We ran Boltzmann equation in r2SCAN, with Sr's mass set to 300 on SrSm2O4 (Fd-3m) (temperature: 600, mass of: Sr, mass: 300.0) and found that its mean lattice thermal conductivity at 600 K by the Boltzmann equation in r2SCAN, with one element's mass changed is 4.78 W/(m K), its lattice thermal conductivity in its best direction at 600 K by the Boltzmann equation in r2SCAN, with one element's mass changed is 4.78 W/(m K), its lattice thermal conductivity in its worst direction at 600 K by the Boltzmann equation in r2SCAN, with one element's mass changed is 4.78 W/(m K), its ratio of the best direction's lattice thermal conductivity to the worst's at 600 K by the Boltzmann equation in r2SCAN, with one element's mass changed is 1.00, its mean lattice thermal conductivity with one isotope of each element at 600 K by the Boltzmann equation in r2SCAN, with one element's mass changed is 4.80 W/(m K) and its mean width of the phonons, as a share of their frequency, at 600 K by the Boltzmann equation in r2SCAN, with one element's mass changed is 4.74 %.